Relaxed structures from a DFT study of atomic Pt adsorbed on Si-terminated PtSi(011) (axes b < a < c) precovered with 15.8 Si per nm²

They can include metastable forms and reference structures, such as a clean host or a free molecule. Learned potentials proposed many of the starting structures, and made any amorphous part.

A slab (Pt49Si73), relaxed in rev-vdW-DF2 with the first 48 atoms held:
122
Lattice="13.2958 0 0 -5.9615 11.8844 0 0 0 25" pbc="T T F"
Si 6.135 1.099 6
Si 12.101 1.52 6
Si 1.321 4.07 6
Si 7.286 4.491 6
Si -3.494 7.041 6
Si 2.472 7.462 6
Si 4.988 10.012 6
Si -2.342 10.433 6
Pt 3.877 0.831 6.859
Pt 8.06 2.352 6.859
Pt -0.938 3.802 6.859
Pt 3.245 5.323 6.859
Pt 7.544 6.773 6.859
Pt -1.569 8.294 6.859
Pt 2.729 9.744 6.859
Pt 6.912 11.265 6.859
Pt 10.164 0.376 7.21
Pt 1.167 1.826 7.21
Pt 5.35 3.347 7.21
Pt 9.648 4.797 7.21
Pt 0.535 6.318 7.21
Pt 4.834 7.768 7.21
Pt -4.279 9.289 7.21
Pt 0.019 10.739 7.21
Si 7.906 0.108 8.069
Si 10.422 2.658 8.069
Si 3.091 3.079 8.069
Si 5.607 5.629 8.069
Si -1.723 6.051 8.069
Si 0.793 8.601 8.069
Si 6.758 9.022 8.069
Si -4.021 11.572 8.069
Si 4.608 0.151 9.099
Si 7.124 2.701 9.099
Si -0.206 3.122 9.099
Si 2.31 5.672 9.099
Si 8.275 6.093 9.099
Si -2.505 8.643 9.099
Si 3.461 9.065 9.099
Si 5.977 11.615 9.099
Pt 0.567 0.984 9.958
Pt 4.866 2.433 9.958
Pt 9.049 3.955 9.958
Pt 0.051 5.405 9.958
Pt 4.234 6.926 9.958
Pt 8.533 8.376 9.958
Pt -0.58 9.897 9.958
Pt 3.719 11.347 9.958
Pt 6.946 0.453 10.284
Pt 11.167 1.96 10.273
Pt 2.123 3.423 10.259
Pt 6.333 4.933 10.3
Pt -2.678 6.372 10.317
Pt 1.514 7.908 10.259
Pt -3.304 10.878 10.284
Pt 5.827 9.359 10.389
Si 2.887 1.299 11.114
Si 8.906 1.69 11.106
Si -1.916 4.243 11.146
Si 4.072 4.64 11.145
Si 6.581 7.206 11.145
Si -0.786 7.675 11.145
Si 1.767 10.204 11.079
Si 7.733 10.627 11.241
Si -0.329 1.254 12.249
Si 0.724 4.588 12.177
Si 3.318 7.165 12.22
Si 9.292 7.56 12.192
Si -1.555 10.225 12.193
Si 4.438 10.5 12.207
Si 5.616 1.798 12.282
Si 8.098 4.243 12.283
Pt 0.899 6.863 12.843
Pt 10.653 0.89 12.937
Pt -3.909 9.841 12.958
Pt 0.437 11.497 13.021
Pt 1.63 2.552 13.056
Pt 10.136 5.496 13.195
Pt 2.456 9.298 13.216
Pt 3.591 0.454 13.259
Pt -1.148 3.4 13.318
Pt 7.355 6.369 13.328
Pt 5.235 8.425 13.257
Pt 8.08 1.994 13.35
Pt 3.197 4.978 13.43
Pt -1.693 8.065 13.446
Pt 6.772 10.952 13.658
Pt 6.001 3.749 13.822
Si 2.752 11.611 14.129
Si 3.824 2.708 14.244
Si 7.612 8.69 14.194
Si 0.228 9.339 14.198
Si 1.339 0.425 14.331
Si 9.925 3.244 14.273
Si -0.926 5.794 14.281
Si 5.095 6.096 14.327
Si 1.629 6.329 15.05
Si 11.262 0.259 15.353
Si -3.2 9.268 15.43
Si -0.298 11.75 15.365
Si 4.547 8.374 15.679
Si 2.211 8.576 15.679
Si -2.652 11.521 15.739
Si 12.016 2.515 15.761
Si 10.094 5.466 15.771
Si 8.001 6.454 15.773
Si 6.153 2.33 15.859
Pt 0.423 4.402 15.936
Si 8.423 1.799 15.983
Si 1.144 2.06 16.07
Si 2.911 4.646 16.117
Si -1.288 8.095 16.065
Si 6.264 9.998 16.073
Si 6.377 4.83 16.182
Si 3.225 11.481 16.458
Si 3.902 2.546 16.648
Si 8.161 8.632 16.655
Si 0.374 9.746 16.67
Si 10.024 3.33 16.791
Si 4.613 6.257 16.82
Si -1.187 5.916 16.979
Si 2.536 0.934 17.645

A slab (Pt49Si73), relaxed in rev-vdW-DF2 with the first 48 atoms held:
122
Lattice="13.2958 0 0 -5.9615 11.8844 0 0 0 25" pbc="T T F"
Si 6.135 1.099 6
Si 12.101 1.52 6
Si 1.321 4.07 6
Si 7.286 4.491 6
Si -3.494 7.041 6
Si 2.472 7.462 6
Si 4.988 10.012 6
Si -2.342 10.433 6
Pt 3.877 0.831 6.859
Pt 8.06 2.352 6.859
Pt -0.938 3.802 6.859
Pt 3.245 5.323 6.859
Pt 7.544 6.773 6.859
Pt -1.569 8.294 6.859
Pt 2.729 9.744 6.859
Pt 6.912 11.265 6.859
Pt 10.164 0.376 7.21
Pt 1.167 1.826 7.21
Pt 5.35 3.347 7.21
Pt 9.648 4.797 7.21
Pt 0.535 6.318 7.21
Pt 4.834 7.768 7.21
Pt -4.279 9.289 7.21
Pt 0.019 10.739 7.21
Si 7.906 0.108 8.069
Si 10.422 2.658 8.069
Si 3.091 3.079 8.069
Si 5.607 5.629 8.069
Si -1.723 6.051 8.069
Si 0.793 8.601 8.069
Si 6.758 9.022 8.069
Si -4.021 11.572 8.069
Si 4.608 0.151 9.099
Si 7.124 2.701 9.099
Si -0.206 3.122 9.099
Si 2.31 5.672 9.099
Si 8.275 6.093 9.099
Si -2.505 8.643 9.099
Si 3.461 9.065 9.099
Si 5.977 11.615 9.099
Pt 0.567 0.984 9.958
Pt 4.866 2.433 9.958
Pt 9.049 3.955 9.958
Pt 0.051 5.405 9.958
Pt 4.234 6.926 9.958
Pt 8.533 8.376 9.958
Pt -0.58 9.897 9.958
Pt 3.719 11.347 9.958
Pt 6.948 0.448 10.282
Pt 11.157 1.962 10.264
Pt 2.109 3.399 10.29
Pt 6.347 4.927 10.3
Pt -2.682 6.382 10.309
Pt 1.508 7.897 10.302
Pt -3.306 10.865 10.288
Pt 5.816 9.349 10.363
Si 2.912 1.283 11.078
Si 8.887 1.702 11.105
Si -1.912 4.251 11.122
Si 4.079 4.64 11.082
Si 6.574 7.208 11.146
Si 1.761 10.201 11.089
Si -0.754 7.648 11.166
Si 7.73 10.612 11.205
Si -0.369 1.268 12.215
Si 0.769 4.653 12.202
Si 3.328 7.162 12.242
Si 9.273 7.606 12.203
Si -1.543 10.226 12.194
Si 4.435 10.509 12.206
Si 5.613 1.797 12.277
Si 8.058 4.274 12.269
Pt 10.613 0.925 12.908
Pt 0.977 6.894 13.029
Pt -3.904 9.887 13.022
Pt 0.427 11.502 13.04
Pt 1.56 2.556 13.11
Pt 10.101 5.52 13.144
Pt 3.592 0.469 13.234
Pt 2.492 9.323 13.232
Pt -1.16 3.441 13.299
Pt 3.201 4.919 13.312
Pt 7.341 6.401 13.336
Pt 5.245 8.436 13.275
Pt 8.044 2.027 13.355
Pt -1.698 8.059 13.407
Pt 6.72 10.937 13.529
Pt 5.977 3.785 13.804
Si 2.7 11.639 14.129
Si 1.361 0.337 14.234
Si 3.812 2.711 14.219
Si 9.909 3.272 14.232
Si -0.922 5.783 14.177
Si 7.578 8.731 14.227
Si 0.25 9.314 14.203
Si 5.027 6.132 14.28
Si 11.133 0.321 15.26
Si -3.195 9.34 15.435
Si -0.199 11.819 15.396
Si 1.268 6.479 15.506
Si 1.095 2.847 15.575
Si 11.984 2.549 15.704
Si 10.253 5.507 15.728
Si 8.146 6.508 15.729
Si 4.656 8.576 15.716
Si 2.265 8.701 15.732
Si -2.509 11.553 15.716
Si 6.054 2.402 15.916
Si 2.92 4.889 15.895
Si 8.372 1.888 15.997
Si 6.45 4.928 16.078
Si -1.28 8.213 16.051
Si 6.442 10.207 16.204
Pt 0.147 0.593 16.279
Si 3.197 11.547 16.46
Si 3.629 2.695 16.599
Si -0.831 5.966 16.705
Si 4.674 6.375 16.707
Si 8.216 8.651 16.68
Si 0.405 9.839 16.675
Si 10.064 3.405 16.785
Si 2.269 0.841 17.414
